Q: What does r2SCAN give for the (101) Pt$_3$Sn$_2$ surface [Pnma]?
A: The work function is 4.7 eV.

Task: estimate the r2SCAN+rVV10 result for the (111) Ti$_3$Hg$_3$O surface [Fd$\bar{3}$m] (remark: perhaps lowered by a distortion).
Answer: surface energy per unit area 0.8 J m⁻²

Q: What does r2SCAN give for FeB-type NdPt?
A: The bulk modulus K is 101 GPa.

Task: estimate the r2SCAN result for double perovskite Y2NiRuO6.
Answer: maximum atomic magnetic moment μ$_{max}$ 1.57 Bohr magnetons, net magnetization 0.00 T and E(lowest non-FM order) − E(FM) -43 meV per magnetic atom

Q: What does PET-MAD, by classical dynamics give for ZrNbSi [Pnma] (temperature: 1600)?
A: The average linear CTE (300–1600 K, MD with a universal MLIP) is 7.6 10⁻⁶/K.

In experiments on SiC (hexagonal, P63mc), the mean surface energy is 3 J/m².
Task: estimate the r2SCAN result for the (11-20) surface of 4H-SiC [P63mc].
Answer: surface energy per unit area 3.0 J m⁻²

Task: estimate the r2SCAN result for the (310) Hf$_4$NiIr surface [I422].
Answer: surface energy per unit area 2.0 J m⁻²

Task: estimate the r2SCAN result for Ru$_2$Be$_2$Ga [P4/mbm].
Answer: atomic volume 11 Å3/atom